Calculated properties

With a mean-field microkinetic model on RPBE//rev-vdW-DF2 (worse than guessing on published processes), we obtain for a three-step thermal ALD cycle Ru(cymene)(chd) → O3 → H2 depositing Ru on Ru(10-11) (doses: 10 Pa for 2 s then 100 Pa for 10 s then 100 Pa for 10 s, with 5 s purges, chd: 1,3-cyclohexadiene, cymene: p-cymene) (remark: this model missed its lab check; the model has no sink for the precursor's carbon, so any that stays limits growth; saturation is unsure, as dense layers rebuild the surface; etching; that may be false, as this functional puts deposition too far uphill) a net growth per cycle (GPC) of Ru at 300 °C of -0.22 atoms/nm².